Calculations on ordered Hf0.25Ti0.75Si0.5Ge0.5 [Pm] (-1.5% biaxial strain in the (001) plane) with DFT (PBEsol) yield a volume of 15.4 Å³ per atom.

With PET-MAD-S 1.6+D3(BJ) (machine-learned potential), we obtain for LuScInN3 [Imm2] a volume of 12.2 Å³ per atom.

Calculations on ordered Si0.5Ge0.5 [P6_3/mmc] with GFN1-xTB (tight binding) yield a volume of 18.6 Å³ per atom.

Calculations on WMo2ReS8 [P3m1] with PBE+D3(BJ) yield a volume of 17.2 Å³ per atom.

Calculations on Si2CN4 [Aea2] with PET-OMAD-S (machine-learned potential) yield a volume of 13.4 Å³ per atom.

Calculations on AlGaMgO4 [R3m] with DFT-LDA yield a volume of 10.2 Å³ per atom.

With PBE+D3(BJ), we obtain for BiSbS3 [R3m] (-3% uniaxial strain along [1-100]) a volume of 24.2 Å³ per atom.

With r2SCAN+D3(BJ), we obtain for In3AlGa2S3Se3 [Cm] a volume of 25.4 Å³ per atom.

With DFT-LDA, we obtain for IrAl2 [P4/mmm] a volume of 16.6 Å³ per atom.

Calculations on 2H-gallium(III) antimonide with PET-OMAD-S (machine-learned potential) yield a volume of 28.5 Å³ per atom.

Calculations on ordered Sn1.5Ge1.5As4 [R3] (-2% uniaxial strain along [0001]) with DFT (PBE) yield a volume of 25.9 Å³ per atom.

Calculations on V4WCN4 [P3m1] with DFT-LDA yield a volume of 8.7 Å³ per atom.